Simulation summary

| Crystal | Symmetry | System | Theory | Remark | Result |
|---|---|---|---|---|---|
| ordered Hf<sub>0.5</sub>Zr<sub>0.5</sub>O<sub>2</sub> | #7 | complex formed by Mg substituting for Hf and Y substituting for Hf, ordered alloy structure | HSE06 | the host may rearrange around Mg_Hf–Y_Hf(+1); Mg_Hf–Y_Hf can rearrange into a lower defect; shallow levels aren't counted | most positive stable net charge 1 e |
| ordered Ga<sub>0.5</sub>Al<sub>1.5</sub>O<sub>3</sub> | #148 | neutral missing Al atom, Al-rich growth conditions, 6c site at fractional coordinates (0, 0, 0.43) | r2SCAN | - | formation energy 12.75 eV |
| columbite magnesium niobate | - | missing Mg atom, under the most favorable growth conditions for the defect | r²SCAN with HSE06 band edges | further charges may be stable | formation energy with the Fermi level at midgap 1.95 eV |
| (131)-oriented CaPdPt<sub>2</sub>O<sub>6</sub> surface | #65 | O termination above PdPt, from the bulk band edges | HSE06 | - | conduction band minimum below the vacuum level 3.42 eV |